Simulation summary

We ran r²SCAN on an O atom (bonded to 1 In and 2 Ga; 3.02 Å from the defect) at interstitial H (charge -1; as H on metal; nearest metals Ga at 1.6 Å, Zn at 1.8 Å, Ga at 3.1 Å, In at 3.2 Å and Ga at 3.3 Å) in amorphous In-Ga-Zn oxide (In:Ga:Zn = 1:3:2) (remark: such values missed their lab check; a learned potential made the glass; usually not the lowest form at this charge) and found that its electric quadrupole coupling constant C_Q of the O-17 nucleus is 4.62 MHz and its EFG asymmetry parameter η is 0.59.

When the reaction Ge-O + HCl → Ge-Cl + H-O of one molecule with one Ge-O bond in vitreous GeO2 (at one 1.75 Å bond picked as typical, with the attacked Ge bonded to 4 O, and the leaving O to 2 Ge at an angle of 126° to the bond) is calculated with r2SCAN on r2SCAN+rVV10 geometries (remark: barely checked against measurements; a learned potential made the glass; probably about 0.2 eV too low, to judge by coupled cluster on molecules; the highest of 2 saddles), the barrier height ΔE‡ relative to the infinitely separated molecule and glass is 0.88 eV and the activation energy relative to the molecule's lowest-energy state next to the bond is 1.00 eV.

When the removal of one surface atom as SiF4(g) on restructured bare (0001) surface of β-Si3N4 following adsorption of 4.7 molecules of HF per square nanometer (1.50 nm² cell) is calculated with r2SCAN+rVV10 (remark: not checked against measurements; a rebuilt layer, which a real surface needn't reach; an upper bound), the E_removal (easiest site found, any ligands from the surface) is 9.45 eV.

When interstitial O near the interface of Al2O3 on GaN(0001) (0.1 Å into the amorphous Al2O3 from interface 2, the N face, (000-1), of GaN against Al2O3, bonded to 3 Al at charge 0, bonded to 3 Al at charge -2) is calculated with HSE06 (remark: one site in one model; a metastable level; includes a wider rearrangement of the stack; the defect moves or rebonds away from this site; not converged with the cell's size; its depth differs with its charge; this method missed its lab check; includes rebonding), the ΔQ (0/-1) is 17.7 amu^½ Å.

When an O atom (neighbours In at 2.10 Å (which has 6 O), In at 2.18 Å (6 O), In at 2.19 Å (5 O), In at 2.64 Å (6 O)) in a-In–Ga–Zn–O with cation ratio In:Ga:Zn = 3:2:1 (defect-free, quenched sample 8, 1 eV broadening, energy scale calibrated to ZnO's measured peak) is calculated with r2SCAN with half a core hole (remark: such values missed their lab check; a learned potential made the glass), the O K-edge onset energy (σ = 0.25 Mb) is 531.08 eV, the E_centroid (O K-edge XAS, 528–548 eV) is 538.28 eV, the location of the 1st of 2 maxima in the O K-edge absorption cross-section is 533.2 eV and the photon energy of O K-edge absorption peak 2 of 2 is 539.7 eV.

We ran harmonic transition-state theory on rev-vdW-DF2 on (CH3)2NNH2(ads) → CH3N(CH2)NH2(ads) + H(ads) on Ir(111) at a CH2CHCH2 precoverage of 2.9 nm⁻² (1.03 nm² cell) (remark: this method missed its lab check on clean surfaces' barriers; the layer rearranges into a higher form than its reference, and a lower one may exist; any barrier to entering the layer is left out; may be too fast, as any rise to the separated fragments isn't counted) and found that its log10(sr) at 300 °C, with sr the reactive sticking coefficient without blocking by the layer is -0.3.

When ZnO:In with compensating cation vacancies, layered hexagonal with the layers fixed flat, cation-site fractions 12.5% In and 6.25% vacant (stress-free, one quasi-random Zn39In6O48 cell) is calculated with r²SCAN (remark: not checked against measurements), the ΔE relative to wurtzite is 61.7 meV per formula unit.

When SiH2CH3 adsorbed on Si-terminated PtSi(011) (axes b < a < c) precovered with 3.8 CH3 per nm² (1.58 nm² cell) is calculated with optB88-vdW//rev-vdW-DF2 (remark: the same calculation in rev-vdW-DF2 missed its lab check on clean surfaces), the formation energy (gas-phase references: CH4, SiH4, H2) is -0.77 eV and the change in adsorption energy relative to the clean surface (positive = weaker binding) is 0.03 eV.